DFT results

Y2MgS4 (space group I-4m2) by HSE06 → calculated direct band gap 2.00 eV